Computed values

orthorhombic samarium manganite / DFT-HSE06 (remark: 4f levels left out) / theoretical Eg (direct): 1.73 eV
cubic Ra₂CdNpO₆ in Fm3̄m / DFT-HSE06 / theoretical Eg (direct): 3.68 eV
B2 KCl in Pm-3m / r²SCAN+rVV10 / theoretical Eg (direct): 6.09 eV; vs experiment: KCl (NaCl structure, Fm-3m): band gap = 8.5 eV (approximate value)
RbCu2ThCl8 in P-1 / DFT-HSE06 / theoretical Eg (direct): 0.88 eV / theoretical Eg^SOC: 0.88 eV
monoclinic Ra₂GeF₈ in C2/m / DFT-r2SCAN / theoretical Eg (direct): 6.64 eV / theoretical Eg^SOC: 6.59 eV
aragonite-type AmBO₃ / DFT-HSE06 / theoretical Eg (direct): 3.46 eV
PaU2O8 in Pmma / DFT-HSE06 / theoretical Eg (direct): 2.57 eV
rhombohedral CsTlCl₂ in R3̄m / r²SCAN+rVV10 / theoretical Eg (direct): 4.03 eV / theoretical Eg^SOC: 3.59 eV